Simulation summary

Q: What does mBJ give for 19H-SiC [P3m1, no. 156] (+2.25% (11-20) biaxial strain)?
A: The computed VBM–CBM gap is 2.7 eV.
In the lab, unstrained SiC (4H, P63mc) shows a band gap of 3.2 eV (300 K).

Task: estimate the PBE0@PBE result for KClF2 [R-3m].
Answer: computed VBM–CBM gap 6.1 eV